crystal & symmetry & case & functional & remark & result \\
\hline
Si(001)-2x1:H & - & reaction Sn (second layer) + Si (top layer) → Sn (top layer) + Si (second layer) (direct exchange between the top two layers; the two bonded atoms swap places directly, with no adatom or vacancy to help), 2.36 nm² surface cell & HSE06-D3(BJ)//r²SCAN+rVV10 & not checked against measurements & E$_{act}$ 3.12 eV; backward reaction barrier 3.07 eV; E$_{a}$,overall (largest energy increase from any state to a later one) 3.12 eV \\
polar Pca2₁ phase of HfO$_{2}$ with 12.5 cat.% In and 12.5 cat.% Nb & - & fully relaxed, one Hf$_{24}$In$_{4}$Nb$_{4}$O$_{64}$ special quasirandom structure (SQS), single-domain, x_1 along the long axis and x_3 along P, with P referenced to fluorite & HSE06 & not checked against measurements & piezoelectric charge coefficient (d33) -2.3 pm/V; piezoelectric charge coefficient (d31) -11.5 pm/V; piezoelectric charge coefficient (d32) -1.0 pm/V; piezoelectric charge coefficient (d15) -7.4 pm/V; piezoelectric charge coefficient (d24) 5.8 pm/V; piezoelectric strain coefficient d33,f of a laterally clamped film, along c -4.51 pm/V \\
amorphous SiO$_{2}$ surface with an OH density of 4.1 nm⁻² & - & reaction O-H* + MoO2Cl2 → O-MoO2Cl* + HCl at a full inhibitor layer of CF3COOH (bound by CF3COOH + OH* → C2O2F3* + H2O; 3.4 per nm²), less one molecule per cell,, 1.45 nm² supercell & r²SCAN+rVV10 & one patch of a glass that a learned potential made; the slab has a lower form & d(H–Cl) of the reacting pair at the TS 1.49 Å; d(Mo–O) of the reacting pair at the TS 2.04 Å; d(O–H) of the reacting pair at the TS 1.29 Å; d(Mo–Cl) of the reacting pair at the TS 2.68 Å \\
the gas-phase dissociative electron attachment e⁻ + Si2HCl5 → SiCl3SiHCl⁻ + Cl & - & parent molecule: pentachlorodisilane & CCSD(T)//ωB97X-D3(BJ) & not checked against measurements & minimum energy thermochemically required for the reaction at 0 K 1.70 eV \\
S in place of one Al atom 2.5 Å below the Al/Sc-terminated Al3Sc(111) surface & - & - & rev-vdW-DF2 & this method missed its lab check on pure metals & formation energy of substitutional S on the Al site relative to H$_{2}$S(g) − H$_{2}$(g) and Al(s) -0.45 eV; segregation energy relative to the equivalent site 4.9 Å below the surface (negative if this site is favored) -0.41 eV \\
reaction Ti(CH3CH(CH3)OH)(CH3CH(CH3)O)2N* → Ti(CH3CH(CH3)O)2N* + CH3CH(CH3)OH* on N/Ti-terminated TiN(100) & - & - & r²SCAN+rVV10//rev-vdW-DF2 & this method puts whole depositions too far uphill & Δ$_{r}$E for separately adsorbed species 0.45 eV \\
gaseous diethoxy(methyl)silane (SiHMe(OEt)2) & - & O atom (bonded to C and Si; one of 2 alike), free molecule & r²SCAN+rVV10 & - & O-C bond distance 1.43 Å; O-Si bond distance 1.64 Å \\
the aqueous cleavage of the Ge-F bond of [GeF4-F]⁻ by OH⁻ & - & 3 further explicit waters, etchant at 1 mol/L, associative path & r²SCAN-D4/SMD//B3LYP-D4 & this method missed its lab check; continuum solvation is poor at so high a charge & ΔG(separated reactants → reactant complex) at 25 °C 34.4 kJ/mol; ΔG$_{TS1}$ referenced to the separate reactants (Ge–O bond making and H transfer, T = 25 °C) 38.6 kJ/mol; G$_{rel}$ of the intermediate (adduct, 25 °C, separated reactants as reference) -75.3 kJ/mol; ΔG of TS2 vs. separated reactants (Ge–F cleavage, 25 °C) -16.5 kJ/mol; product-complex free energy at 25 °C, referenced to the free reactants -56.1 kJ/mol \\
wurtzite AlN doped with 16.7% Gd on the cation sites & - & (0001) film, biaxial strain ε = -3%, one quasi-random cation arrangement in an Al$_{40}$Gd$_{8}$N$_{48}$ cell & r²SCAN+rVV10 & not checked against measurements & a-axis lattice parameter 3.131 Å; c-axis lattice parameter 5.220 Å \\
monoclinic ZrO$_{2}$($\bar{1}$11), hydroxylated (4.5 bridging OH per nm²) & - & H2O adsorbed on a full inhibitor layer of butanethiol (bound by BuSH + OH* → C4H9S* + H2O; 3.0 per nm²), 1.33 nm² periodic slab, gas held at 10 Pa & transition-state theory on r²SCAN+rVV10 & this method missed its lab check on layers' densities and losses & log10(equilibrium coverage) of the molecularly adsorbed species at 250 °C, as a fraction of sites and with reactions neglected -3.6 \\
CoSi & #198 & Si-site vacancy & PBEsol + transition-state theory with r²SCAN vibrations & the same calculation in r2SCAN missed its lab check on diffusion in compounds; the vibrations' electronic state is unsure & log10 D$_{d}$ (D$_{d}$ in cm²/s, diffusivity of the defect itself, T = 300 °C) -10.2 \\
dissociation of adsorbed Al(CH$_{3}$)$_{2}$Br into Al(CH$_{3}$)$_{2}$* and Br* on Al-terminated Al$_{3}$Ti(110) & - & - & harmonic transition-state theory on optB88-vdW//rev-vdW-DF2 & the same calculation in rev-vdW-DF2 missed its lab check on barriers; an adsorbate has partly split; only an estimate, as no saddle converged & log10 of the forward rate coefficient in s⁻¹ at 200 °C 13.0; log10 of the forward rate coefficient in s⁻¹ at 300 °C 13.0; log10 of the forward rate coefficient in s⁻¹ at 400 °C 12.9 \\
amorphous In-Zn oxide (In:Zn = 5:1) & - & O atom (bonded to 3 In and 1 Zn; 2.74 Å from the defect) at an O vacancy (charge +2; the missing O was bonded to 3 In and 1 Zn; nearest metals Zn at 2.5 Å, In at 2.6 Å, In at 2.7 Å, In at 2.7 Å and In at 3.0 Å) & LAK on r²SCAN geometries & such values missed their lab check; a learned potential made the glass & C_Q (e²qQ/h) of ¹⁷O 3.77 MHz \\
[Ta(H$_{2}$PO$_{2}$)(OH)$_{4}$(H$_{2}$O)] in water & - & octahedral, singlet, ligand bound by 1 O; ligand, in any protonation state: hypophosphite & B3LYP-D4/C-PCM with no outer waters & - & distance from the most positive H to its bonded O atom 0.971 Å; ZPE 272.7 kJ/mol; CN_Ta 6 \\
gas-phase reaction P(SiH3)3 → P(SiH3)2 + SiH3 & - & - & a collision-limit estimate on r²SCAN-D4//PBE0-D3(BJ) & not checked against measurements & log₁₀ of the upper-bound high-pressure-limit rate coefficient in s⁻¹ at 200 °C -13.1; log₁₀ of the upper-bound high-pressure-limit rate coefficient in s⁻¹ at 300 °C -7.6; log₁₀ of the upper-bound high-pressure-limit rate coefficient in s⁻¹ at 400 °C -3.7 \\
gas-phase dissociation Si(NMe2)⁺ → Si⁺ + NMe2 & - & - & ωB97M-V//ωB97X-D3(BJ) & not checked against measurements & reaction energy for dissociation at 0 K 5.60 eV \\